Computed values

Compound, Space group, System, Theory, Result
Li3PtGe2, I41/amd, -, DFT (PBEsol), Allen–Dynes logarithmic average frequency 13.8 meV; London penetration depth λ_L in the clean limit 55 nm; coherence length ξ of the defect-free superconductor 772 nm; twice the first moment of the Eliashberg function α²F(ω) 221 meV²
Bi2SeS2, Pnma, -, hybrid DFT (HSE06), theoretical band-gap energy 1.79 eV
La5Pb3Ge, P63/mcm, -, DFT (r2SCAN), formation enthalpy -0.85 eV atom⁻¹
NaLiMo2O2Br2F8, P-1, -, DFT (r2SCAN), ε_∞ (r2SCAN) 2.92
LiMg2Bi2, C2/m, -, r2SCAN+rVV10, current spin polarisation (positive for majority spin) 0.00 %; square root of the Fermi-surface average of v_F² 12.52 10⁵ m/s; smallest principal value of the plasma frequency tensor 0.81 eV; resistivity–mean free path product 33.4 10⁻¹⁶ Ω m²; resistivity–mean free path product along the most favorable axis 11.4 10⁻¹⁶ Ω m²; (ρλ)_max (worst axis) 945.3 10⁻¹⁶ Ω m²
Li3CdZn2In3As3P3, Pmm2, carriers: both, hybrid DFT (HSE06), "minimum same-k energy spacing from the lowest conduction band to the next near the conduction band minimum in HSE06 0.70 eV; smallest HSE06 direct gap between the first and second conduction bands near the band edge (up to 5 eV) 0.70 eV; smallest principal hole effective mass (HSE06) 0.11 m_e; HSE06-calculated hole mass m_h along the highest-mass direction 2.54 m_e; m*_DOS,h (HSE06) 0.39 m_e; assured m*_DOS,h (HSE06) 0.39 m_e"
LuBiCl6, R3, "gap: HSE06, wavelength: 193, period: 100, width: 30, height: 150", "Meep, on PBEsol with the gap of HSE06", ER of the wire-grid polarizer (WGP) at 193 nm 43.2 dB; TM transmittance of the wire-grid polarizer at 193 nm 27 %
IrPS, Pmn21, -, hybrid DFT (HSE06), theoretical band-gap energy 1.95 eV